Simulation summary

Calculations on tetragonal CuInSiS4 [I-4, tetragonal] with r²SCAN yield an elastic constant (C16) of -1.5 GPa.
With r²SCAN, we obtain for K3TaF8 [P63mc] an elastic constant (C11) of 55.5 GPa, an elastic constant (C12) of 29.6 GPa, an elastic constant (C13) of 20.0 GPa, an elastic constant (C33) of 48.9 GPa and an elastic constant (C44) of 14.4 GPa.